DFT results

| Compound | System | Theory | Remark | Minimum He ion energy to give the threshold recoil [eV] | Minimum Ne ion energy to give the threshold recoil [eV] | Minimum Ar ion energy to give the threshold recoil [eV] | Minimum Kr ion energy to give the threshold recoil [eV] | Minimum Xe ion energy to give the threshold recoil [eV] | Minimum electron energy to give the threshold recoil [keV] |
|---|---|---|---|---|---|---|---|---|---|
| rearranged form of amorphous SiO2 with OH, then modified (OH replaced by Cl: 0.7 per nm²) | recoil ejection of Cl from the surface, kick along the outward normal to the Cl atom, which has 1 Cl-Si bond to the surface and lies 0.81 Å below the highest atom, 1.45 nm² cell at 0 K | r2SCAN molecular dynamics | not checked against measurements; a learned potential made the glass; from the kinematics of one elastic head-on hit from behind, so not a sputtering threshold | 17.0 | 6.70 | 6.22 | 7.41 | 9.25 | 91.8 |
| OH-bearing amorphous HfO2 with 6.7 OH per nm² | recoil ejection of Hf from the surface, PKA: Hf with 7 Hf–O bonds to the surface, depth from topmost atom: 4.27 Å, direction: outward normal, cell: 1.19 nm², temperature: 0 K | r2SCAN molecular dynamics | not checked against measurements; it passes close to another atom; a learned potential made the glass; from the kinematics of one elastic head-on hit from behind, so not a sputtering threshold | 310 | 72.9 | 44.5 | 30.6 | 27.2 | 1060 |
| Ir(111), with a quarter layer of O in fcc hollows (2×2) | recoil ejection of O from the surface, O recoil perpendicular to and away from the surface, outermost site, 3 O–Ir surface bonds, cell area 1.02 nm², 0 K | r2SCAN molecular dynamics | this method missed its lab check on differences between elements' cohesive energies; from the kinematics of one elastic head-on hit from behind, so not a sputtering threshold | 7.54 | 4.89 | 5.91 | 8.97 | 12.5 | 34.1 |
| clean Cu(111) + 4.6 F/nm² | recoil ejection of Cu from the surface, 0 K, 0.66 nm² cell, Cu kicked outward along the normal, 9 Cu-Cu and 1 Cu-F bonds to the surface, 1.45 Å below the topmost atom | r2SCAN molecular dynamics | this method missed its lab check on differences between elements' cohesive energies; may be off, as the trajectory didn't conserve energy well; it probably has to squeeze past another atom; from the kinematics of one elastic head-on hit from behind, so not a sputtering threshold | 24.6 | 7.51 | 5.80 | 5.60 | 6.25 | 140 |
| monolayer WSe2 | recoil ejection of Se from the surface, outermost Se atom held by 3 Se-W bonds to the surface, recoil direction 50° from the outward normal with random open azimuth, 1.51 nm² cell, 0 K | r2SCAN molecular dynamics | it passes close to another atom; from the kinematics of one elastic head-on hit from behind, so not a sputtering threshold | 37.2 | 10.5 | 7.66 | 6.85 | 7.29 | 205 |